Simulation summary

formula	space group	system	functional	remark	result
BaTiO3 (barium titanium oxide)	P4mm	cleavage along the (001) plane, tetragonal perovskite structure, cut between atomic planes 1.97 Å apart, with O outermost on one side and Ba on the other	PBEsol on rescaled r²SCAN geometries	not checked against measurements; may be of another magnetic state; in r2SCAN the structure is unstable, or nearly so, even before it's strained	σ_max of the rigid traction–separation curve (estimated at the r²SCAN peak position) 13.3 GPa
α-quartz SiO2(0001) with 9.7 geminal SiOH/nm²	-	band of the bend of OH bonded to Si (mixed with the antisymmetric Si-O stretch of OH bonded to Si; 6 modes per cell) at the reacting site before the step O-H* + HfCl4 → O-HfCl3* + HCl, 1.4 nm² cell	DFT (PBEsol)	not checked against measurements	absolute IR intensity A per cell (E-field perpendicular to the surface) 36 km/mol
ZrCl4 on unterminated Ge(111)-(2×2) adatom/rest-atom surface	-	coverage 0.60 per nm², intact	r²SCAN+rVV10	-	min. d(Zr–Ge), adsorbate Zr to surface Ge 2.98 Å; largest change in Zr-Cl bond length on adsorption 0.045 Å
missing O atom with H added, near the boundary of amorphous Hf0.5Zr0.5O2 on amorphous SiO2	-	0.3 Å into the amorphous Hf0.5Zr0.5O2 from interface 1	TASK	one site in one model; a metastable level in HSE06; includes a wider rearrangement of the stack; its depth differs with its charge; the same calculation in HSE06 missed its lab check	0/-1 CTL referenced to the VBM of amorphous Hf0.5Zr0.5O2 2.75 eV
a-In–Ga–Zn–O with cation ratio In:Ga:Zn = 2:1:3	-	O atom (bonded to 2 In and 1 Ga; to 3 In and 1 Ga without the defect; 1.82 Å from the defect) at interstitial H (charge +1; as a hydroxyl; nearest metals Zn at 2.4 Å, Ga at 2.4 Å, In at 2.4 Å, Zn at 2.6 Å and In at 2.7 Å)	LAK on r²SCAN geometries	such values missed their lab check; a learned potential made the glass; includes a lasting rearrangement of the glass	nuclear quadrupole coupling constant C_Q of ¹⁷O 4.32 MHz
wurtzite GaN	P63mc	B on Ga's site next to interstitial N, charge +1, Cs symmetry	r2SCAN meta-GGA	-	length of the defect's N-N bond 1.271 Å; interatomic distance d_B–N from the defect B, averaged over 4 adjacent N atoms 1.620 Å; total spin moment m_spin 2 μ_B
bare InP(110)	-	etch step (*Br)(*P)InBr2 → the surface without it + InBr3(g) (InBr3 leaving; once the site has reacted with 3 Br2), 1.47 nm² cell	ωB97M-V//r²SCAN+rVV10	not checked against measurements; it's only for a move to another site; the saddle may be that of another motion	activation energy 0.55 eV; activation energy of the reverse reaction, measured from an intermediate 1.31 eV; overall barrier height with desorption, max(E_j − E_i) for state j after state i 2.31 eV
a-InGaZnO4 (cooling rate 3 K/ps)	-	Zn atom (bonded to 5 O and 1 H; to 4 O without the defect; 2.05 Å from the defect) at an O vacancy holding two H (charge 0; as two H on metals; the missing O was bonded to 2 In and 2 Zn; nearest metals In at 2.0 Å, Zn at 2.0 Å, Zn at 2.2 Å, In at 2.7 Å and Ga at 3.3 Å)	r2SCAN meta-GGA	such values missed their lab check; a learned potential made the glass	⁶⁷Zn C_Q 26.6 MHz; quadrupolar asymmetry parameter η_Q 0.53
Ru(0001) surface with a 1/4 ML p(2×2) oxygen adlayer in hcp hollow sites	-	surface Ru atom (bonded to 9 Ru, and to F of the adsorbate; 1.2 Å below the adsorbate-free surface's top heavy atom) beside intact adsorbed CH3F, coverage 0.99 per nm²	PBEsol ΔSCF on r²SCAN+rVV10 geometries	its lab check passed, but had no case like this	Ru 3d5/2 binding energy (referenced to the Fermi level, calibrated to one measured line) 279.66 eV; Ru 3d5/2 CLS relative to the substrate component -0.33 eV
amorphous In-Ga oxide (In:Ga = 2:1)	-	In atom (bonded to 6 O; 3.39 Å from the defect) at an O vacancy holding one H (charge -1; as H on metal; the missing O was bonded to 1 In and 2 Ga; nearest metals Ga at 1.8 Å, Ga at 2.0 Å, In at 2.4 Å, Ga at 2.8 Å and In at 3.1 Å)	r2SCAN meta-GGA	not checked against measurements; a learned potential made the glass; it may ionize in a larger cell; metals trap two of the electrons, and in HSE06 such forms are almost never as stable as charge +1; without the cell's charged background, about 0.2 eV higher per unit of positive charge; with the core hole its sign may differ	initial-state contribution to the In 1s binding energy shift from the average over In atoms in the defect-free film 0.07 eV; initial-state ΔBE(In 1s) vs. the same atom without the defect -0.11 eV
amorphous In-Zn mixed oxide with a molar In-to-Zn ratio of 2:1	-	9 non-hydroxyl O atoms (those within 4 Å of the defect) at interstitial H (charge -1; as a hydroxyl; nearest metals Zn at 2.4 Å, Zn at 2.5 Å, Zn at 2.5 Å, Zn at 2.6 Å and In at 3.0 Å)	r2SCAN meta-GGA	not checked against measurements; a learned potential made the glass; it may ionize in a larger cell; metals trap two of the electrons, and in HSE06 such forms are almost never as stable as charge +1; without the cell's charged background, about 0.2 eV higher per unit of positive charge	mean initial-state chemical shift in O 1s binding energy with respect to the same sites in the defect-free host -0.12 eV
alpha-Al2O3	R-3c	magnesium substituting for aluminum complexed with nitrogen substituting for oxygen (Mg_Al–N_O), charge 0, spin 1, about C1 symmetry, nucleus: Al with 5 O at 1.84 to 1.97 Å and 1 N at 1.91 Å, 1.91 Å from the atom with the most spin	PBEsol on HSE06 geometries	-	²⁷Al quadrupolar coupling constant -4.76 MHz; site spin magnetisation (Voronoi-cell integration) -0.002 electrons
oxygen vacancy complexed with nitrogen in the vicinity of the interface of amorphous Al2O3 with bixbyite-type In2O3(001)	-	5.2 Å into the amorphous Al2O3 from interface 1	TASK	one site in one model; the passivant doesn't stay bonded at the defect; includes a wider rearrangement of the stack; its depth differs with its charge; the same calculation in HSE06 missed its lab check	charge-transition level (+5/+4) above the valence band edge of bixbyite In2O3 0.45 eV
ZnO (zinc oxide)	-	palladium substituting for zinc (Pd_Zn), charge 0, spin 1, about Cs symmetry	HSE06 hybrid DFT	-	sum of O atomic spin populations 0.56 electrons; sum of Pd atomic spin populations 1.41 electrons; sum of Zn atomic spin populations 0.03 electrons
amorphous Ga2O3	-	Ga atom (bonded to 5 O at 1.83 to 2.16 Å), defect-free, quenched sample 5	HSE06 on r²SCAN geometries	such values missed their lab check; a learned potential made the glass	⁷¹Ga quadrupole coupling C_Q (eQV_zz/h) -21.5 MHz
amorphous In-Ga oxide (In:Ga = 1:5)	-	O atom (neighbours Ga at 1.79 Å (which has 4 O), In at 2.00 Å (4 O); 2.5 Å from the defect) at an O vacancy (charge +2; the missing O was bonded to 4 Ga; nearest metals Ga at 2.2 Å, Ga at 2.3 Å, Ga at 3.1 Å, Ga at 3.1 Å and Ga at 3.1 Å)	r²SCAN ΔSCF	not checked against measurements; a learned potential made the glass; includes a lasting rearrangement of the glass; without the cell's charged background, about 0.2 eV higher per unit of positive charge	oxygen 1s core-level binding energy minus its mean value in the film without defects -1.01 eV
Si-site Sb at the commensurate B20 CoSi(001)/TiN(111) heterointerface, N-terminated on the TiN side	-	one solute atom per 1.15 nm², matched at 6:15 surface cells, rotated by 0°, TiN strained by 1.5% and -2.4%	DFT (PBEsol)	not checked against measurements; an idealized interface, with no sites tried inside the TiN; the interface was relaxed in a higher electronic state	ΔE_seg for the lowest-energy segregation site, bulk CoSi substitutional reference (negative = attractive) -1.42 eV
initially unpassivated gold (100) surface with fluorine adsorbed to an areal density of 3.0 atoms/nm²	-	1.34 nm² cell	RPBE//r²SCAN+rVV10	r2SCAN+rVV10 missed its lab check on level shifts	electron work function 5.84 eV; work function change relative to the unmodified surface 0.99 eV
GB diffusion of Mo in fcc Rh, Σ9 (221)[1-10] symmetric tilt boundary	-	-	r2SCAN meta-GGA	this method missed its lab check	ΔE for moving the solute from its most stable bulk Rh site to the segregation site (negative = downhill) -0.17 eV
amorphous In-Ga-Zn oxide (In:Ga:Zn = 3:2:1)	-	O atom (bonded to 4 In; 2.56 Å from the defect) at an O vacancy holding one H (charge +1; as H on metal; the missing O was bonded to 4 In; nearest metals In at 2.0 Å, In at 2.2 Å, In at 2.2 Å, In at 2.3 Å and Ga at 3.3 Å)	LAK on r²SCAN geometries	such values missed their lab check; a learned potential made the glass	nuclear quadrupole coupling constant C_Q of ¹⁷O 2.32 MHz
reaction Mo(N(CH3)2)3* → Mo(N(CH3)2)2* + N(CH3)2* on Mo/Si-terminated tetragonal MoSi2(110)	-	-	harmonic transition-state theory on RPBE//rev-vdW-DF2	-	decadic logarithm of the forward rate coefficient in s⁻¹ at 200 °C 1.9; decadic logarithm of the forward rate coefficient in s⁻¹ at 300 °C 3.7; decadic logarithm of the forward rate coefficient in s⁻¹ at 400 °C 5.0; log10 of the reverse rate coefficient in s⁻¹ per surface site at 300 °C, for unit coverages of the reacting species 2.6
lone Na ad-atom on Zn(0001)	-	-	transition-state theory on RPBE with r²SCAN+rVV10's prefactor	the same calculation in r2SCAN+rVV10 missed its lab check on barriers; a barrier under about 0.01 eV isn't resolved; only a scale, as the barrier is under 3 kT	hopping rate per path in the easiest direction at 25 °C 1.3e+12 s⁻¹; hopping rate per path in the easiest direction at 100 °C 1.3e+12 s⁻¹; hopping rate per path in the easiest direction at 250 °C 1.3e+12 s⁻¹; hopping rate per path in the easiest direction at 400 °C 1.3e+12 s⁻¹
clean Ir(111) surface	-	C atom (in CO; bonded to O, and to Ir of the surface) of the adsorbed product of the step W(CO)6 → W(CO)5* + CO*, coverage 0.98 per nm²	PBEsol ΔSCF on r²SCAN+rVV10 geometries	its lab check passed, but had no case like this; the product may have lower forms	C 1s binding energy (referenced to the Fermi level, calibrated to one measured line) 286.14 eV
zinc-blende SiGe	F-43m	Mn on Si's site, an ordered alloy, charge -1, spin 2, about Cs symmetry, nucleus: Mn with 4 Ge at 2.46 to 2.52 Å, part of the defect and with the most spin	HSE06 hybrid DFT	may be spin-contaminated	site spin magnetisation (Voronoi-cell integration) 4.465 electrons; s-projected spin magnetization within the atom's PAW sphere 0.041 electrons; p contribution to the site's PAW-sphere spin magnetisation 0.048 electrons; d-projected spin magnetization within the atom's PAW sphere 4.071 electrons